Computed values

compound	case	method	remark	length of the shortest nitrogen–aluminum bond [Å]	largest bonded N–Al distance [Å]
clean AlN(10$\bar{1}$0) surface	surface N atom (bonded to 4 Al; 0.1 Å below the adsorbate-free surface's top heavy atom) beside reacted F2 (split into 2 × F (on Al)), at a coverage of 1.08/nm²	r2SCAN+rVV10	other products may be lower	1.87	1.89